Within r2SCAN, monoclinic BiScO4 in P2/c, no. 13 is found to have a calculated gap's slope with the logarithm of the volume of -5.38 eV, a gap's slope with pressure of 35.8 meV per GPa and a calculated least direct gap's slope with the logarithm of the volume of -5.00 eV.

Within r2SCAN, scheelite-type HfGeO4 is found to have a calculated gap's slope with the logarithm of the volume of -5.72 eV, a gap's slope with pressure of 24.3 meV per GPa and a calculated least direct gap's slope with the logarithm of the volume of -5.35 eV.

Within r2SCAN, rhombohedral Sr4Ti3Nb2O15 in R-3m, no. 166 is found to have a calculated gap's slope with the logarithm of the volume of -2.20 eV, a gap's slope with pressure of 11.4 meV per GPa and a calculated least direct gap's slope with the logarithm of the volume of -2.25 eV.

Within r2SCAN, tetragonal CdIn2GeN4 in I-42m, no. 121 is found to have a calculated gap's slope with the logarithm of the volume of -3.78 eV, a gap's slope with pressure of 25.2 meV per GPa and a calculated least direct gap's slope with the logarithm of the volume of -3.78 eV.

Within r2SCAN, C40 CrSi2 is found to have a calculated gap's slope with the logarithm of the volume of -0.43 eV, a gap's slope with pressure of 2.0 meV per GPa and a calculated least direct gap's slope with the logarithm of the volume of -1.20 eV.

CuPt-ordered GaAlAs2 in R3m, no. 160 was studied in r2SCAN, where its calculated gap's slope with the logarithm of the volume equals -6.13 eV, its gap's slope with pressure equals 82.6 meV per GPa and its calculated least direct gap's slope with the logarithm of the volume equals -6.13 eV.